| formula | case | method | remark | result |
|---|---|---|---|---|
| a Ga vacancy near the interface of SiO2 on GaN(1-100) | 6.3 Å into the GaN from interface 1, at a site bonded to 4 N | r2SCAN | one site in one model; the defect moves or rebonds away from this site; the same calculation in HSE06 missed its lab check | +3/0 CTL relative to the GaN VBM 0.13 eV |
| oxygen vacancy (V_O) in the vicinity of the Al$_{2}$SiO$_{5}$/GaN(0001) interface | 5.0 Å from interface 1 into the amorphous Al$_{2}$SiO$_{5}$, Ga-polar (0001) GaN/Al$_{2}$SiO$_{5}$ interface, site with 2 Al + 1 Si neighbours | HSE06 | one site in one model; a metastable level; this method missed its lab check | +1/0 CTL relative to the GaN VBM 1.98 eV; thermodynamic transition level (+1/0), energy below the conduction band edge of GaN 1.23 eV; ε(+1/0) − E$_{VBM}$, a-Al$_{2}$SiO$_{5}$ 2.84 eV; thermodynamic transition level (+1/0), energy below the conduction band minimum of amorphous Al$_{2}$SiO$_{5}$ 2.88 eV |
| V_N–H complex near the Al$_{2}$O$_{3}$/GaN(0001) interface | d = 6.2 Å into GaN, interface 2: N-polar GaN(000$\bar{1}$)/Al$_{2}$O$_{3}$ | r2SCAN | one site in one model; a metastable level in HSE06; the passivant doesn't stay bonded at the defect; the same calculation in HSE06 missed its lab check | +2/+1 CTL relative to the GaN VBM 1.78 eV |
| Ga vacancy near the pseudomorphic Al$_{0.25}$Ga$_{0.75}$N/GaN(0001) interface | GaN side of interface 2, the N-face (000$\bar{1}$) of GaN facing Al$_{0.25}$Ga$_{0.75}$N, 1.6 Å in, 4 N neighbours | HSE06 | one site in one model; a metastable level; the defect moves or rebonds away from this site; a broken-symmetry spin state; this method missed its lab check | +2/+1 CTL relative to the GaN VBM 0.89 eV; thermodynamic transition level (+2/+1), energy below the conduction band edge of GaN 2.32 eV; +2/+1 CTL relative to the Al$_{0.25}$Ga$_{0.75}$N VBM 1.09 eV; thermodynamic transition level (+2/+1), energy below the conduction band edge of Al$_{0.25}$Ga$_{0.75}$N 2.63 eV |
| Si dangling bond with three N back-bonds where As replaces the Si, near the Si$_{3}$N$_{4}$/GaN interface on the polar faces | 5.1 Å inside the a-Si$_{3}$N$_{4}$ layer, measured from interface 2 with the N-face (000$\bar{1}$) of GaN | HSE06 | one site in one model; one charge is only metastable; this method missed its lab check | -1/-2 CTL relative to the GaN VBM 3.31 eV |